First-principles data

compound	space group	theory	result
CaBi₂S₄	Cmcm	r2SCAN+rVV10	quadrupole coupling size (Bi) 104 MHz; highest NQR line (Bi) 17.2 MHz
HoBr₂Cl	C2/m	r2SCAN+rVV10	electron mass (at 15° from a) 0.99 m_e; electron mass (along b) 1.4 m_e; electron mass (at 15° from the normal to the ab plane) 1.7 m_e
AgCrSnS3	Cmcm	r2SCAN	distance to the next valence band of its spin 0.62 eV
ZnMo₂O₄	P1̄	r2SCAN+U	nearest neighbours (Zn–O) 1.93 Å; nearest neighbours (Mo–O) 1.94 Å
La₂AgAu	Pmc2₁	r2SCAN	interband ε2 (0.5 eV) 75; interband ε2 (0.75 eV) 56; interband ε2 (1 eV) 43; interband ε2 (1.25 eV) 34; interband ε2 (1.5 eV) 23; interband ε2 (2 eV) 13
CaMnSn	P4/nmm	r2SCAN	electron mass (in the ab plane) 0.57 m_e; electron mass (along c) 0.84 m_e
Y₃CSb	Cmcm	r2SCAN	largest spin moment within a sphere 0.08 μB
BaHgCr₂O₈	R3̄	r2SCAN shifted to the HSE06 gap	refractive index at long wavelengths 2.17; electronic permittivity 4.69; refractive index at 589 nm 2.26; birefringence at long wavelengths 0.042; birefringence at 589 nm 0.053; Abbe number 16